DFT results

Calculations on Tb(SeO3)Cl (Pnma) with r2SCAN meta-GGA yield a high-frequency dielectric constant ε$_{∞}$ of 3.19, an ionic contribution to the dielectric constant of 5.19, a refraction index of 1.79, a birefringence magnitude of 0.101, a below-bandgap Fresnel reflectance of 0.079 and an electronic polarizability volume of 11.3 Å³ per formula unit.

Calculations on orthorhombic MgNiO$_{3}$ (Pnma, orthorhombic) with r2SCAN+U (remark: has imaginary modes) yield a high-frequency dielectric constant ε$_{∞}$ of 16.3, a refraction index of 4.04, a birefringence magnitude of 0.753, a below-bandgap Fresnel reflectance of 0.364, an electronic polarizability volume of 8.76 Å³ per formula unit and a wavenumber of the highest-lying longitudinal polar phonon of 696 1/cm.

Calculations on orthorhombic CsTmCdTe$_{3}$ (Cmcm, orthorhombic) with r2SCAN and r2SCAN+rVV10 yield a high-frequency dielectric constant ε$_{∞}$ of 6.06, an ionic contribution to the dielectric constant of 5.63, a refraction index of 2.46, a birefringence magnitude of 0.416, a below-bandgap Fresnel reflectance of 0.178 and an electronic polarizability volume of 32.6 Å³ per formula unit.

With r2SCAN meta-GGA, we obtain for rhombohedral SrBi$_{2}$Al$_{2}$O$_{7}$ (R32, rhombohedral) a high-frequency dielectric constant ε$_{∞}$ of 3.43, an ionic contribution to the dielectric constant of 8.10, a refraction index of 1.85, a birefringence magnitude of 0.144, a below-bandgap Fresnel reflectance of 0.089 and an electronic polarizability volume of 21.3 Å³ per formula unit.

Measurements on CaSiO3 (phase not stated) find a refractive index of 1.62. Measurements on CaSiO3 (wollastonite, P-1) find a size of the birefringence of 0.0135 (single crystal, average value for the natural mineral). With r2SCAN meta-GGA, we obtain for CaSiO3 (Imma) a high-frequency dielectric constant ε$_{∞}$ of 3.55, an ionic contribution to the dielectric constant of 15.1, a refraction index of 1.88, a birefringence magnitude of 0.006, a below-bandgap Fresnel reflectance of 0.094 and an electronic polarizability volume of 5.00 Å³ per formula unit.

When CaAl12O19 (P63/mmc) is measured, the refractive index is 1.7 (single crystal, approximate, 1-2% Nd). Calculations on hexagonal CaAl$_{12}$O$_{19}$ (calcium hexaaluminate) (P6$_{3}$mc, hexagonal) with HSE06 hybrid DFT yield a high-frequency dielectric constant ε$_{∞}$ of 3.04, a refraction index of 1.74, a birefringence magnitude of 0.006, a below-bandgap Fresnel reflectance of 0.073 and an electronic polarizability volume of 28.3 Å³ per formula unit.

Calculations on C4H10CdCl4F6N2 (C2/c) with r2SCAN and r2SCAN+rVV10 yield a high-frequency dielectric constant ε$_{∞}$ of 2.49, a refraction index of 1.58, a birefringence magnitude of 0.060, a below-bandgap Fresnel reflectance of 0.050, an electronic polarizability volume of 25.6 Å³ per formula unit and a wavenumber of the highest-lying longitudinal polar phonon of 3217 1/cm.

With r2SCAN meta-GGA, we obtain for tetragonal Al$_{2}$AsP (I-42d, tetragonal) a high-frequency dielectric constant ε$_{∞}$ of 7.77, an ionic contribution to the dielectric constant of 2.10, a refraction index of 2.79, a birefringence magnitude of 0.001, a below-bandgap Fresnel reflectance of 0.223 and an electronic polarizability volume of 14.3 Å³ per formula unit.